First-principles data

tetragonal Rh2Zn in I4/mmm was studied in PET-OMAD-S (machine-learned potential), where its formation energy equals -0.18 eV/atom.
The (100) face of tetragonal YTi2Al4 in I4/mmm (thickness t = 6.8 Å) was studied in PBEsol, where its work function equals 4.41 eV.
Within LDA, Al_Si (site 2 of 3) in tetragonal ordered Ge0.125Si0.875 in I-42m (1/28 substitution) (remark: doubtful: it includes the strain energy of another functional's geometry) is found to have a substitution energy of 0.91 eV.
The (11-20) face of rhombohedral La2RhSe in R-3m (thickness t = 6.2 Å) was studied in r2SCAN, where its work function equals 3.01 eV.
Within EV93, Se substituting for Ga in zinc-blende GaP in F-43m (1 in 16) is found to have a computed widest gap near the Fermi level of 0.687 eV and a computed gap between filled and empty levels of 0.388 eV. Experiment gives GaP (F-43m) a band gap of 2.25 eV (p-type).
Within HSE06, a film, in (110) orientation, of CoPt2Cu (about 8 Å thick, with iridium in place of the outermost cobalt) is found to have a magnetic moment of 0.58 μB/atom.
Neutral P_S in orthorhombic NaPdPS4 in Fmmm (28-atom simulation cell, with respect to the elemental phases) was studied in MACE-MPA-0 (machine-learned potential), where its formation energy equals 1.64 eV.
Within r2SCAN, Si_Ga in hexagonal Mo2Ga2C in P63/mmc (1/16 substitution) is found to have a lattice constant a of 3.047 Å, a lattice constant c of 17.89 Å, a mean distance from the doped site to its 10 nearest neighbours of 2.853 Å and a change in volume per atom of -0.218 %.
Within LDA, Pb_In (4-fold site) in rhombohedral In2Ga2N3As in R3m (1/8 substitution) (remark: doubtful: it includes the strain energy of another functional's geometry) is found to have a substitution energy of 1.98 eV.
Neutral Vac_Ni (next to 8 Ni and 2 Si) in monoclinic YNi11Si in C2/m (26-atom simulation cell, with respect to the elemental phases) was studied in r2SCAN+rVV10 (remark: doubtful: it includes the strain energy of another functional's geometry), where its formation energy equals 1.44 eV.
Within HSE06, neutral Mn_i in hexagonal FrMnBr3 in P63/mmc (30-atom supercell) (remark: not the ground state) is found to have a computed widest gap near the Fermi level of 2.191 eV, a computed gap between filled and empty levels of 0.472 eV, a net spin moment of the cell of 33 μB and a largest spin moment on one atom of 4.653 μB.
The (100) face of monoclinic Cu7Al3 in C2/m (thickness t = 6.4 Å) was studied in HSE06 (remark: doubtful: it includes the strain energy of another functional's geometry), where its surface energy equals 1.65 J/m2.